Crystal; Space group; Case; Theory; Remark; Result
amorphous 1:1:4 indium-gallium-zinc oxide; -; "Zn atom (bonded to 4 O; 3.70 Å from the defect) at interstitial H (charge -1; as a hydroxyl; nearest metals Zn at 2.3 Å, In at 2.6 Å, Ga at 2.7 Å, In at 2.8 Å and Ga at 2.8 Å)"; r2SCAN meta-GGA; "not checked against measurements; a learned potential made the glass; it may ionize in a larger cell; metals trap two of the electrons, and in HSE06 such forms are almost never as stable as charge +1; without the cell's charged background, about 0.2 eV higher per unit of positive charge; with the core hole its sign may differ"; "initial-state ΔBE(Zn 1s) vs. the Zn mean in the defect-free film -0.19 eV; ΔEB(Zn 1s, initial state) with respect to the same site in the defect-free cell 0.03 eV"
surface dissociation step AlCl2* + * → AlCl* + Cl* on Al/Ir-terminated IrAl(110); -; -; r²SCAN+rVV10//rev-vdW-DF2; the same calculation in rev-vdW-DF2 missed its lab check; transition-state energy relative to the adsorbed reactant 0.22 eV
bare Pt(111); -; "tetrakis(dimethylamido)hafnium adsorbed on a full inhibitor layer of aniline (bound by aniline → aniline*; 1.8 per nm²), 1.67 nm² cell"; transition-state theory on optB88-vdW//r²SCAN+rVV10; "not checked against measurements; with estimated vibrations"; "kB T² d ln k_des/dT for molecular desorption at 250 °C 1.31 eV; log10 of the rate coefficient for molecular desorption in s⁻¹ at 150 °C 7.3; log10 of the rate coefficient for molecular desorption in s⁻¹ at 250 °C 10.3; log10 of the rate coefficient for molecular desorption in s⁻¹ at 350 °C 12.3"
c-diindium trioxide; -; point defect Fe_In, charge +2, spin 3/2, on the In site with 6 O at a mean 2.18 Å, about S6 symmetry, nucleus: In with 6 O at 2.11 to 2.25 Å, 3.84 Å from the atom with the most spin, mean of 6 alike; r²SCAN on HSE06 geometries; the isotropic part lacks core polarization; "indium-115 isotropic HFC constant 8.07 MHz; ¹¹⁵In dipolar hyperfine coupling T (A∥ = A_iso + 2T) 0.44 MHz"
solid Ga(C4H10O)Cl3 (C4H10O has SMILES CCOCC); -; molecular crystal, space group P21/c, 4 formula units per primitive cell, hypothetical packing copied from the Al analogue; rev-vdW-DF2; -; "density ρ 1.720 g cm⁻³; lattice constant along the unique axis 11.059 Å; lowest zone-center optical phonon frequency 24 cm⁻¹"
HfO2, o-phase, Pbca, antipolar; -; pinned to the (111) surface mesh of the polar phase at -3% biaxial strain, own lowest-energy film orientation; r²SCAN+rVV10; -; "effective coordination number of hafnium 6.8; mean bond length around Hf 2.111 Å; effective coordination number of oxygen 3.4; mean bond length around O 2.110 Å"
wurtzite AlN with Zn on 16.7% of the cation sites and Si on 16.7% of the cation sites; -; (0001) film at +3% biaxial strain, one quasi-random Al32Zn8Si8N48 cell, single domain; DFT-LDA; not checked against measurements; "33 component of the piezoelectric stress tensor e 1.93 C m⁻²; 31 component of the piezoelectric stress tensor e -0.38 C m⁻²; 15 component of the piezoelectric stress tensor e -0.17 C m⁻²; clamped-film piezoelectric coefficient e31,f -1.06 C m⁻²"
hydroxylated wz-ZnO(0001) (5.6 μ-OH nm⁻²); -; C atom (bonded to N and 2 C) of intact adsorbed aniline, at a coverage of 0.92/nm²; PBEsol ΔSCF on r²SCAN+rVV10 geometries; "not checked against measurements; the slab has an unscreened polarization field; a bond of the surface opens"; shift in carbon 1s binding energy from that of carbon bonded to nitrogen and 2 carbon atoms in aniline vapour -1.69 eV
gaseous ZrF3Cl; -; name: chlorotrifluorozirconium; ωB97M-V//ωB97X-D3(BJ); -; IP_vert 12.55 eV
HCOOH/monolayer MoS2, freestanding; -; molecular adsorption, coverage 0.72 nm⁻²; rev-vdW-DF2//r²SCAN+rVV10; not checked against measurements; E_slab+ads − E_slab − E_ads,free -0.22 eV
gaseous V(O)H3; -; name: trihydridooxovanadium; B2GP-PLYP-D3(BJ)//ωB97X-D3(BJ); "not checked against measurements; spin-contaminated"; IP_vert 12.08 eV
unsupported (001) nanosheet comprising 12 cationic layers of orthorhombic Pca21-Hf0.5Zr0.5O2; -; polarization axis c, Hf/Zr/Hf/Zr plane sequence, bare slab, positive and negative faces refer to the as-cut polarization; r²SCAN on r²SCAN+rVV10 geometries; not checked against measurements; E_rel of the parent crystal (reference: bulk monoclinic P21/c) 55.3 meV per cation
α-quartz silicon(IV) oxide; -; S_O–V_O complex, in the q = 0 charge state; r2SCAN meta-GGA; -; "average net Bader charge of 2 oxygen atoms at a distance of 3.2 Å from the defect centre -1.62 e; Bader charge of one O atom 3.3 Å from the defect center -1.62 e; Bader charge of one O atom 3.8 Å from the defect center -1.61 e; average net Bader charge of 2 oxygen atoms at a distance of 3.9 Å from the defect centre -1.61 e; average net Bader charge of 2 oxygen atoms at a distance of 4.0 Å from the defect centre -1.62 e; Bader charge of one O atom 4.1 Å from the defect center -1.62 e"
clean TiO2 anatase (101); -; ordered monolayer of the alcohol C4H10O (R-OH → RO* + H*, R = butyl, H* on a surface anion); rev-vdW-DF2; "this kind of calculation missed its lab check; at one density or more, protons moved, so the layer isn't quite the equation's product"; surface density that minimises the energy per adsorbed molecule (2.58, 3.45 and 5.17 compared) 3.45 molecules/nm²
unsupported (111) nanosheet comprising 5 cationic layers of orthorhombic Pca21-ZrO2; -; [001] polar axis, added O coverage of 4 per 46 Å² on each face, bound as peroxide; one-shot HSE06 on r²SCAN+rVV10 orbitals and geometries; not checked against measurements; "E_rel of the parent crystal (reference: bulk monoclinic P21/c) 62.4 meV per cation; change in ionization potential relative to the bare film (from the bulk VBM, averaged over both surfaces) 0.52 eV"
Ga3 Ni5; Cmmm, #65; in the setting with a < b; PBEsol + Boltzmann transport; the same calculation in r2SCAN missed its lab check; "phonon-limited electrical resistivity along a at 373 K 15.1 μΩ-cm; phonon-limited electrical resistivity along b at 373 K 20.8 μΩ-cm; phonon-limited electrical resistivity along c at 373 K 16.7 μΩ-cm; orientationally averaged phonon-limited resistivity at 373 K 17.3 μΩ-cm"
the aqueous reaction Si(OH)3(OCH2CH3) + HF → CH3CH2OH + SiF(OH)3; -; undissociated molecules at 1 mol/L in pure water, no explicit solvent; DLPNO-CCSD(T)/CBS//B3LYP-D4 plus ωB97M-V/SMD solvation; "checked against only a few measurements; the continuum hydrates HF too weakly"; ΔG_rxn at 25 °C -43.8 kJ/mol
beta-Ga2O3; C2/m; vacancy of Ga, on the Ga site with 4 O neighbours at a mean 1.84 Å, net spin 1 μB at charge -2 and 0 μB at charge -3, in a metastable form at charge -2; DD-r²SCAN; "one charge is never the lowest (negative U); such values missed their lab check"; "structural relaxation energy of the q = -2 state from the atomic positions of the q = -3 state 1.24 eV; Huang-Rhys parameter for charge state -2, from the relaxed geometry of charge state -3 35; 1D effective phonon energy ħΩ, charge -2, -2/-3 CCD 30 meV; structural relaxation energy of the q = -3 state from the atomic positions of the q = -2 state 1.52 eV; Huang-Rhys parameter for charge state -3, from the relaxed geometry of charge state -2 38; 1D effective phonon energy ħΩ, charge -3, -2/-3 CCD 36 meV"
otherwise clean AlN(10-10); -; reaction H* + H* → H2(g) (recombinative desorption) at two bonded surface atoms (Al-H and N-H), 1.23 nm² cell; rev-vdW-DF2//r²SCAN+rVV10; r2SCAN+rVV10 missed its lab check on barriers; "barrier height 1.80 eV; reverse activation energy from the adsorbed products 0.45 eV"
Gd,Ga-codoped polar orthorhombic (Pca2_1) ZrO2 with Gd on 6.25% and Ga on 6.25% of the cation sites and compensating vacancies on 3.12% of the O sites; -; σ = 0, single SQS configuration, Zr28Gd2Ga2O62; r²SCAN+rVV10; -; "average transverse effective charge Z*T of Gd 4.02 e; average transverse effective charge Z*T of Zr 5.30 e; average transverse effective charge Z*T of Ga 3.43 e; average transverse effective charge Z*T of O -2.63 e"
tetragonal lead(II) titanate; P4mm, #99; point defect Co_i; r²SCAN with HSE06 band edges; "a lower state may be missing; a further charge may be stable"; "most positive stable charge state 3 e; lowest stable charge state 0.00 e"
interstitial C near the interface of SiO2 on the polar faces of 4H-SiC; -; 0.7 Å into the 4H-SiC from interface 2, the C face, (000-1), of 4H-SiC against SiO2, bonded to 1 C + 3 Si at charge +2, bonded to 1 C + 1 H + 2 Si at charge -2; r2SCAN meta-GGA; "one site in one model; the defect moves or rebonds away from this site; its depth differs with its charge; the same calculation in HSE06 missed its lab check"; "effective correlation energy U for defect charge q = 0 1.23 eV; effective correlation energy U for defect charge q = -1 1.24 eV"
reaction Co(tmeda)Cl* + AlH(CH3)2Cl* → Co(tmeda)(CH3)Cl* + AlH(CH3)Cl* on Al/Co-terminated CoAl(110); -; tmeda: tetramethylethylenediamine; RPBE//rev-vdW-DF2; only an estimate, as no saddle converged; Ea relative to separately adsorbed reactants 1.60 eV
amorphous oxide of In and Ga in the atomic ratio 1:1; -; "O atom (bonded to 3 In and 1 Ga; 3.68 Å from the defect) at an O vacancy (charge 0; the missing O was bonded to 3 Ga; nearest metals Ga at 1.5 Å, Ga at 1.7 Å, Ga at 2.5 Å, In at 3.0 Å and Ga at 3.3 Å)"; r2SCAN meta-GGA; "not checked against measurements; a learned potential made the glass; with the core hole its sign may differ"; "initial-state ΔBE(O 1s) vs. the O mean in the defect-free film 0.56 eV; ΔEB(O 1s, initial state) with respect to the same site in the defect-free cell -0.08 eV"